Computed values

| Formula | Space group | Functional | ρ [g/cm^3] | Energy relative to the most stable decomposition products [meV atom⁻¹] | E_coh per atom [eV atom⁻¹] |
|---|---|---|---|---|---|
| Sr2CdS2F2 | P42/nmc | r2SCAN | 4.49 | 21 | 4.49 |
| Al2 Ca1 Te4 | I422 | r2SCAN | 4.47 | 37 | 3.54 |